rev-vdW-DF2 on r2SCAN+rVV10 geometries predicts that the reaction Si-H + NH3 → Si-NH2 + H2 of one molecule with one Si-H bond in silicon-rich hydrogenated amorphous silicon nitride (SiN:H) with 13% H (modelled as Si52N56H16) (at one 1.49 Å bond picked for a low transition state, with the attacked Si bonded to 2 H and 2 N, and the leaving H to 1 Si) (remark: not checked against measurements; the glass is a bond-switching model) has an energy of the molecule beside the bond before it reacts (relative to the free gas and the empty glass) of -0.18 eV.
r2SCAN on r2SCAN+rVV10 geometries gives the reaction W-O + H2 → W-H + H-O of one molecule with one W-O bond in amorphous WO3 (at one 1.7 Å bond picked for a low product, with the attacked W bonded to 4 O, and the leaving O to 1 W) (remark: not checked against measurements; a learned potential made the glass; its cells are open ones, with large voids; the search is unsure in glasses with a metal) an energy of the molecule beside the bond before it reacts (relative to the free gas and the empty glass) of -0.04 eV.
rev-vdW-DF2 on r2SCAN+rVV10 geometries gives the reaction La-O + CH3OH → La-OCH3 + H-O of one molecule with one La-O bond in amorphous-phase La₂Si₂O₇ (at one 2.74 Å bond picked as typical, with the attacked La bonded to 7 O, and the leaving O to 4 La at angles of 94°, 105° and 133° to the bond) (remark: not checked against measurements; a learned potential made the glass; other bonds change too; the search is unsure in glasses with a metal) an energy of the molecule beside the bond before it reacts (relative to the free gas and the empty glass) of 1.60 eV.
rev-vdW-DF2 on r2SCAN+rVV10 geometries predicts that the reaction Ca-O + NH3 → Ca-NH2 + H-O of one molecule with one Ca-O bond in amorphous-phase CaMgSi₂O₆ (at one 2.36 Å bond picked as typical, with the attacked Ca bonded to 6 O, and the leaving O to 1 Si, 1 Mg and 1 Ca at angles of 104° and 129° to the bond) (remark: not checked against measurements; a learned potential made the glass; other bonds change too; the search is unsure in glasses with a metal) has an energy of the molecule beside the bond before it reacts (relative to the free gas and the empty glass) of -0.27 eV.
r2SCAN+rVV10 predicts that the reaction Si-N + HCl → Si-Cl + H-N of one molecule with one Si-N bond in amorphous-phase Si₂N₂O (at one 1.72 Å bond picked for a low transition state, with the attacked Si bonded to 1 O and 3 N, and the leaving N to 3 Si at angles of 87° and 122° to the bond) (remark: not checked against measurements; a learned potential made the glass) has an energy of the molecule beside the bond before it reacts (relative to the free gas and the empty glass) of 0.26 eV.
r2SCAN on r2SCAN+rVV10 geometries gives the reaction Si-O + NH3 → Si-NH2 + H-O of one molecule with one Si-O bond in densified form of amorphous SiO₂ (at one 1.62 Å bond picked as typical, with the attacked Si bonded to 4 O, and the leaving O to 2 Si at an angle of 125° to the bond) (remark: not checked against measurements; the glass is a bond-switching model; other bonds change too) an energy of the molecule beside the bond before it reacts (relative to the free gas and the empty glass) of 1.15 eV.
r2SCAN+rVV10 gives the reaction B-C + HBr → B-Br + H-C of one molecule with one B-C bond in amorphous SiBCN with 8 at.% H (Si₂₈B₂₄N₅₄C₈H₁₀ model) (at one 1.57 Å bond picked as typical, with the attacked B bonded to 2 N and 1 C, and the leaving C to 2 B and 2 Si at angles of 108°, 113° and 114° to the bond) (remark: not checked against measurements; the glass is a bond-switching model; this glass's gap and easiest reactions may be those of defects) an energy of the molecule beside the bond before it reacts (relative to the free gas and the empty glass) of 2.20 eV.
r2SCAN on r2SCAN+rVV10 geometries predicts that the reaction Si-Si + HBr → Si-Br + H-Si of one molecule with one Si-Si bond in amorphous SiC:H dielectric whose H atomic fraction is 42% (represented by Si₄₀C₄₄H₆₀) (at one 2.31 Å bond picked as typical, with the attacked Si bonded to 1 H, 2 C and 1 Si, and the leaving Si to 2 C and 2 Si at angles of 103°, 113° and 114° to the bond) (remark: not checked against measurements; the glass is a bond-switching model) has an energy of the molecule beside the bond before it reacts (relative to the free gas and the empty glass) of 0.70 eV.
PBE0-D3(BJ) on r2SCAN+rVV10 geometries predicts that the reaction Si-Si + HCl → Si-Cl + H-Si of one molecule with one Si-Si bond in SiOₓ glass (x = 1.5, simulated as Si₄₄O₆₆) (at one 2.37 Å bond picked as typical, with the attacked Si bonded to 3 O and 1 Si, and the leaving Si to 2 O and 2 Si at angles of 99°, 109° and 117° to the bond) (remark: not checked against measurements; the glass is a bond-switching model) has an energy of the molecule beside the bond before it reacts (relative to the free gas and the empty glass) of 0.86 eV.
PBE0-D3(BJ) on r2SCAN+rVV10 geometries predicts that the reaction Si-O + H2S → Si-SH + H-O of one molecule with one Si-O bond in OSG network (SiCOH) of composition Si₃₀C₁₀O₅₅H₃₀ with a third as many CH3 groups as silicon atoms (at one 1.6 Å bond picked as typical, with the attacked Si bonded to 4 O, and the leaving O to 2 Si at an angle of 145° to the bond) (remark: not checked against measurements; the glass is a bond-switching model) has an energy of the molecule beside the bond before it reacts (relative to the free gas and the empty glass) of -0.35 eV.
rev-vdW-DF2 on r2SCAN+rVV10 geometries predicts that the reaction Ga-O + HF → Ga-F + H-O of one molecule with one Ga-O bond in amorphous Ga2O3 (at one 1.84 Å bond picked as typical, with the attacked Ga bonded to 5 O, and the leaving O to 3 Ga at angles of 99° and 129° to the bond) (remark: not checked against measurements; a learned potential made the glass; other bonds change too; the search is unsure in glasses with a metal) has an energy of the molecule beside the bond before it reacts (relative to the free gas and the empty glass) of -0.59 eV.
rev-vdW-DF2 on r2SCAN+rVV10 geometries predicts that the reaction Al-O + H2 → Al-H + H-O of one molecule with one Al-O bond in amorphous Zr2Al2O7 (at one 1.83 Å bond picked as typical, with the attacked Al bonded to 5 O, and the leaving O to 2 Al and 1 Zr at angles of 105° and 152° to the bond) (remark: not checked against measurements; a learned potential made the glass; the search is unsure in glasses with a metal) has an energy of the molecule beside the bond before it reacts (relative to the free gas and the empty glass) of 0.64 eV.
r2SCAN on r2SCAN+rVV10 geometries gives the reaction Ga-O + NH3 → Ga-NH2 + H-O of one molecule with one Ga-O bond in amorphous-phase InGaZnO₄ (at one 1.91 Å bond picked for a low transition state, with the attacked Ga bonded to 5 O, and the leaving O to 2 Ga and 1 In at angles of 104° and 105° to the bond) (remark: not checked against measurements; a learned potential made the glass; other bonds change too; the search is unsure in glasses with a metal) an energy of the molecule beside the bond before it reacts (relative to the free gas and the empty glass) of -0.52 eV.
PBE0-D3(BJ) on r2SCAN+rVV10 geometries predicts that the reaction Ge-S + NH3 → Ge-NH2 + H-S of one molecule with one Ge-S bond in amorphous GeS2 (at one 2.23 Å bond picked as typical, with the attacked Ge bonded to 4 S, and the leaving S to 2 Ge at an angle of 109° to the bond) (remark: not checked against measurements; a learned potential made the glass) has an energy of the molecule beside the bond before it reacts (relative to the free gas and the empty glass) of 0.11 eV.
r2SCAN on r2SCAN+rVV10 geometries gives the reaction Ti-O + CH3OH → Ti-OCH3 + H-O of one molecule with one Ti-O bond in amorphous-phase TiO₂ (at one 1.96 Å bond picked as typical, with the attacked Ti bonded to 6 O, and the leaving O to 3 Ti at angles of 99° and 102° to the bond) (remark: not checked against measurements; a learned potential made the glass; other bonds change too; the search is unsure in glasses with a metal) an energy of the molecule beside the bond before it reacts (relative to the free gas and the empty glass) of 0.58 eV.
r2SCAN+rVV10 gives the reaction Hf-O + H2 → Hf-H + H-O of one molecule with one Hf-O bond in amorphous-phase La₂Hf₂O₇ (at one 1.98 Å bond picked for a low transition state, with the attacked Hf bonded to 6 O, and the leaving O to 1 Hf and 2 La at angles of 106° and 128° to the bond) (remark: not checked against measurements; a learned potential made the glass; the search is unsure in glasses with a metal; the energy may include a settling of the glass) an energy of the molecule beside the bond before it reacts (relative to the free gas and the empty glass) of 0.21 eV.
r2SCAN+rVV10 predicts that the reaction Mg-O + NH3 → Mg-NH2 + H-O of one molecule with one Mg-O bond in amorphous MgSiO3 (at one 1.88 Å bond picked for a low product, with the attacked Mg bonded to 4 O, and the leaving O to 1 Si and 2 Mg at angles of 118° and 119° to the bond) (remark: not checked against measurements; a learned potential made the glass; other bonds change too; the search is unsure in glasses with a metal) has an energy of the molecule beside the bond before it reacts (relative to the free gas and the empty glass) of -1.22 eV.
r2SCAN+rVV10 predicts that the reaction Si-Si + CH3OH → Si-OCH3 + H-Si of one molecule with one Si-Si bond in a-Si:H supercell of composition H₁₂Si₁₀₈ (hydrogen atomic fraction 10%) (at one 2.43 Å bond picked for a low product, with the attacked Si bonded to 4 Si, and the leaving Si to 4 Si at angles of 62°, 91° and 119° to the bond) (remark: not checked against measurements; a learned potential made the glass; some cells of the glass have a lower form) has an energy of the molecule beside the bond before it reacts (relative to the free gas and the empty glass) of 1.51 eV.
r2SCAN+rVV10 predicts that the reaction Si-C + HBr → Si-Br + H-C of one molecule with one Si-C bond in amorphous SiOCN with 11% H (modelled as Si40O40N18C10H14) (at one 1.84 Å bond picked as typical, with the attacked Si bonded to 1 O and 3 C, and the leaving C to 2 H and 2 Si at angles of 105°, 109° and 114° to the bond) (remark: not checked against measurements; the glass is a bond-switching model) has an energy of the molecule beside the bond before it reacts (relative to the free gas and the empty glass) of -0.60 eV.
PBE0-D3(BJ) on r2SCAN+rVV10 geometries gives the reaction La-O + H2O → La-OH + H-O of one molecule with one La-O bond in amorphous-phase La₂O₃ (at one 2.45 Å bond picked for a low transition state, with the attacked La bonded to 6 O, and the leaving O to 4 La at angles of 91°, 102° and 152° to the bond) (remark: not checked against measurements; a learned potential made the glass; other bonds change too; the search is unsure in glasses with a metal) an energy of the molecule beside the bond before it reacts (relative to the free gas and the empty glass) of -1.45 eV.
r2SCAN+rVV10 predicts that the reaction Ge-Ge + H2O → Ge-OH + H-Ge of one molecule with one Ge-Ge bond in amorphous-phase GeSe (at one 2.65 Å bond picked for a low transition state, with the attacked Ge bonded to 2 Se and 2 Ge, and the leaving Ge to 2 Se and 2 Ge at angles of 99°, 108° and 140° to the bond) (remark: not checked against measurements; a learned potential made the glass) has an energy of the molecule beside the bond before it reacts (relative to the free gas and the empty glass) of 0.04 eV.
r2SCAN+rVV10 predicts that the reaction Se-Se + HBr → Se-Br + H-Se of one molecule with one Se-Se bond in amorphous-phase GeSe₂ (at one 2.35 Å bond picked as typical, with the attacked Se bonded to 1 Se and 1 Ge, and the leaving Se to 1 Se and 1 Ge at an angle of 91° to the bond) (remark: not checked against measurements; a learned potential made the glass; includes a lasting rearrangement of the glass) has an energy of the molecule beside the bond before it reacts (relative to the free gas and the empty glass) of -0.27 eV.
r2SCAN+rVV10 predicts that the reaction Si-N + HCl → Si-Cl + H-N of one molecule with one Si-N bond in amorphous Hf2Si2O5N2 (at one 1.75 Å bond picked for a low transition state, with the attacked Si bonded to 2 O and 2 N, and the leaving N to 3 Si at angles of 110° and 120° to the bond) (remark: not checked against measurements; a learned potential made the glass; other bonds change too; the search is unsure in glasses with a metal) has an energy of the molecule beside the bond before it reacts (relative to the free gas and the empty glass) of 0.82 eV.
rev-vdW-DF2 on r2SCAN+rVV10 geometries predicts that the reaction Si-O + CH3OH → Si-OCH3 + H-O of one molecule with one Si-O bond in porous low-k organosilicate glass (SiCOH) with two methyl groups per three Si atoms (simulated as Si₂₇C₁₈O₄₅H₅₄) (at one 1.62 Å bond picked as typical, with the attacked Si bonded to 3 O and 1 C, and the leaving O to 2 Si at an angle of 150° to the bond) (remark: not checked against measurements; the glass is a bond-switching model) has an energy of the molecule beside the bond before it reacts (relative to the free gas and the empty glass) of -0.38 eV.
rev-vdW-DF2 on r2SCAN+rVV10 geometries gives the reaction Si-O + H2S → Si-SH + H-O of one molecule with one Si-O bond in amorphous-phase HfSiO₄ (at one 1.66 Å bond picked as typical, with the attacked Si bonded to 4 O, and the leaving O to 1 Si and 2 Hf at angles of 100° and 101° to the bond) (remark: not checked against measurements; a learned potential made the glass; the search is unsure in glasses with a metal) an energy of the molecule beside the bond before it reacts (relative to the free gas and the empty glass) of 0.14 eV.
PBE0-D3(BJ) on r2SCAN+rVV10 geometries predicts that the reaction Si-OH + H2S → Si-SH + H2O of one molecule with one Si-OH bond in amorphous SiO₂ network averaging 1/6 OH group per Si atom (model stoichiometry Si₃₆O₇₅H₆) (at one 1.61 Å bond picked as typical, with the attacked Si bonded to 4 O, and the leaving O to 1 H and 1 Si at an angle of 120° to the bond) (remark: not checked against measurements; the glass is a bond-switching model) has an energy of the molecule beside the bond before it reacts (relative to the free gas and the empty glass) of -0.49 eV.
rev-vdW-DF2 on r2SCAN+rVV10 geometries gives the reaction C=C + NH3 → C(NH2)-CH of one molecule with one C=C bond in a-C:H network whose H atomic fraction is 36% (represented by C₉₆H₅₄) (at one 1.34 Å bond picked as typical, with the attacked C bonded to 1 H and 2 C, and the double bond's other C to 3 C at angles of 117° and 126° to the bond) (remark: not checked against measurements; the glass is a bond-switching model) an energy of the molecule beside the bond before it reacts (relative to the free gas and the empty glass) of 0.77 eV.
r2SCAN on r2SCAN+rVV10 geometries gives the reaction Nb-O + H2S → Nb-SH + H-O of one molecule with one Nb-O bond in amorphous-phase Nb₂O₅ (at one 1.83 Å bond picked for a low product, with the attacked Nb bonded to 5 O, and the leaving O to 2 Nb at an angle of 109° to the bond) (remark: not checked against measurements; a learned potential made the glass; the search is unsure in glasses with a metal) an energy of the molecule beside the bond before it reacts (relative to the free gas and the empty glass) of 0.17 eV.
r2SCAN+rVV10 predicts that the reaction Si-O + HBr → Si-Br + H-O of one molecule with one Si-O bond in amorphous SiOC (9 at.% C, no H, modeled as Si₄₂C₁₀O₆₄) (at one 1.68 Å bond picked for a low transition state, with the attacked Si bonded to 3 O and 1 C, and the leaving O to 2 Si at an angle of 125° to the bond) (remark: not checked against measurements; the glass is a bond-switching model) has an energy of the molecule beside the bond before it reacts (relative to the free gas and the empty glass) of -0.51 eV.
r2SCAN on r2SCAN+rVV10 geometries gives the reaction Si-CH3 + H2S → Si-SH + CH4 of one molecule with one Si-CH3 bond in organosilicate glass (SiCOH) with CH3/Si = 1 (Si₂₂C₂₂O₃₃H₆₆ model) (at one 1.85 Å bond picked for a low product, with the attacked Si bonded to 2 O and 2 C, and the leaving C to 3 H and 1 Si at angles of 111°, 111° and 112° to the bond) (remark: not checked against measurements; the glass is a bond-switching model) an energy of the molecule beside the bond before it reacts (relative to the free gas and the empty glass) of 0.05 eV.
r2SCAN on r2SCAN+rVV10 geometries gives the reaction Si-O + NH3 → Si-NH2 + H-O of one molecule with one Si-O bond in amorphous-phase TiSi₂O₆ (at one 1.63 Å bond picked as typical, with the attacked Si bonded to 4 O, and the leaving O to 2 Si at an angle of 126° to the bond) (remark: not checked against measurements; a learned potential made the glass; other bonds change too; the search is unsure in glasses with a metal; counted from a lower form of the glass) an energy of the molecule beside the bond before it reacts (relative to the free gas and the empty glass) of -0.41 eV.
rev-vdW-DF2 on r2SCAN+rVV10 geometries predicts that the reaction Si-O + NH3 → Si-NH2 + H-O of one molecule with one Si-O bond in amorphous-phase Y₂Si₂O₇ (at one 1.67 Å bond picked as typical, with the attacked Si bonded to 4 O, and the leaving O to 2 Si at an angle of 123° to the bond) (remark: not checked against measurements; a learned potential made the glass; other bonds change too; the search is unsure in glasses with a metal) has an energy of the molecule beside the bond before it reacts (relative to the free gas and the empty glass) of 2.18 eV.